With LDA, we obtain for Ba2FeTaO6 (space group P4/mmm) (remark: not the ground state) a D(E) averaged from about 0.2 eV below to about 0.2 eV above EF of 0.250 states/eV per atom, a spin polarisation near the Fermi level of -49.82 % and a largest single-site spin moment (m_max) of 3.266 μ_B.
Calculations on Mg2La2Sb2N (space group I4/mmm) with r²SCAN yield a heat of formation of -1.17 eV per atom.